Calculated properties

K3CrTe3 [P63/mcm]
functional: r2SCAN
formation energy per atom: -0.88 eV atom⁻¹

W3MoC4 [P-6m2]
functional: r2SCAN
formation energy per atom: -0.17 eV atom⁻¹

K2VF5·H2O [No. 15]
functional: r2SCAN+U
formation energy per atom: -2.63 eV atom⁻¹

ScAl2Si [P4/nmm]
functional: PBE
formation energy per atom: -0.37 eV atom⁻¹

TiBrCl2 [No. 63]
functional: r2SCAN+U+rVV10
formation energy per atom: -1.71 eV atom⁻¹

Cs3Au3P2 [No. 166]
functional: r2SCAN
formation energy per atom: -0.62 eV atom⁻¹

Li5Sn2 [R-3m]
functional: PBE
formation energy per atom: -0.40 eV atom⁻¹
expt.: formation enthalpy -0.417 eV/atom (δ)

K2BiRuO6 [No. 148]
functional: r2SCAN
formation energy per atom: -1.33 eV atom⁻¹

Ac2ZrSeS4 [No. 26]
functional: r2SCAN+rVV10
formation energy per atom: -2.27 eV atom⁻¹

Mg2PtBr2 [No. 164]
functional: r2SCAN+rVV10
formation energy per atom: -1.03 eV atom⁻¹

Ba3Sc4O9 [R-3]
functional: r2SCAN
formation energy per atom: -3.52 eV atom⁻¹

Rb6AsI3 [No. 167]
functional: r2SCAN+rVV10
formation energy per atom: -1.12 eV atom⁻¹